- F-adsorbed Cu(111) (θ = 6.1 F/nm², initially adsorbate-free surface), 0.66 nm² surface cell: r²SCAN+rVV10 (remark: from a provisional projection) ⟨ICOHP⟩ of the F–Cu bonds of an fcc-site F adatom bonded to 3 Cu -1.07 eV, F–Cu bond order ⟨ICOBI⟩ for added F with 3-fold Cu coordination in an fcc hollow 0.11